Computed values

compound	system	theory	remark	result
HfO2(-111) (monoclinic, chlorinated, terminal Cl 2.3/nm², bridging Cl 6.9/nm²)	tricarbonyl(2,3-dimethylbutadiene)ruthenium adsorbed, 1.31 nm² cell	optB88-vdW//r2SCAN+rVV10	not checked against measurements; includes the strain of a crowded layer	molecular adsorption energy (negative if bound) -0.75 eV
clean (110) surface of tungsten	reaction Mo(C6H6)2 → C12H11Mo* + H* (by C-H scission) at a full inhibitor layer of aniline (bound by aniline → C6H6N* + ½ H2; 2.7 per nm²), 1.48 nm² cell	r2SCAN+rVV10	the inhibitors move aside, over an unknown barrier	q_Bader of the reacting W atom at the transition state 0.43 e; q_Bader of the reacting C atom at the transition state -0.34 e; q_Bader of the reacting H atom at the transition state -0.23 e
TiN(100) (clean surface)	reaction [C4H9S]* + AlHMe2 → Me* + [C4H9S]AlHMe (AlHMe2 = hydridodimethylaluminium) at a full inhibitor layer of butanethiol (bound by BuSH → C4H9S* + ½ H2; 5.6 per nm²), less one molecule per cell,, 1.78 nm² cell, gas at 10 Pa	transition-state theory on rev-vdW-DF2//r2SCAN+rVV10	not checked against measurements; from a constrained structure, not a true saddle; other bonds change too; the products lie above the transition state; the reference layer relaxed to a lower form; the top may be a constrained point on the way into the layer; with estimated vibrations	log10(net TOF / s⁻¹) at 150 °C, without competing reactions -7.0; log10(net TOF / s⁻¹) at 250 °C, without competing reactions -6.1; log10(net TOF / s⁻¹) at 350 °C, without competing reactions -5.5
(101) face of α-cristobalite (SiO2) bearing 4.9 silicon–hydrogen bonds per square nanometer	bis(cyclopentadienyl)ruthenium adsorbed, 1.63 nm² cell	rev-vdW-DF2//r2SCAN+rVV10	not checked against measurements	molecular adsorption energy (negative if bound) -0.42 eV
clean (10-10) surface of ruthenium	reaction C5H14NSi* → CH2* + C4H12NSi* at a full inhibitor layer of (dimethylamino)trimethylsilane (bound by SiMe3(NMe2) → SiC5H14N* + ½ H2; 2.2 per nm²), 0.92 nm² cell	transition-state theory on rev-vdW-DF2//r2SCAN+rVV10	r2SCAN+rVV10 missed its lab check on layers' densities and losses; its electronic state is in doubt; r2SCAN+rVV10's magnetism here may be an artefact; with estimated vibrations	forward Arrhenius activation energy at 250 °C 0.23 eV; lg(k_forward/s⁻¹) at 250 °C 10.3; log10 of the forward rate per site in s⁻¹ at 250 °C, ignoring the reverse reaction 10.3
bare Cu(100)	reaction Ru(tmm)(CO)3 → Ru(tmm)(CO)2* + CO* (Ru(tmm)(CO)3 = tricarbonyl(trimethylenemethane)ruthenium) at a full inhibitor layer of butanethiol (bound by BuSH → C4H9S* + ½ H2; 5.9 per nm²), less one molecule per cell,, 1.01 nm² cell, gas at 10 Pa	transition-state theory on rev-vdW-DF2//r2SCAN+rVV10	not checked against measurements; a product has no bond to the surface, and might desorb; the product can fall back, so it assumes a further step that takes 1 s; the reference layer relaxed to a lower form; with estimated vibrations	log10(net TOF / s⁻¹) at 150 °C, without competing reactions -30.6; log10(net TOF / s⁻¹) at 250 °C, without competing reactions -27.3; log10(net TOF / s⁻¹) at 350 °C, without competing reactions -24.9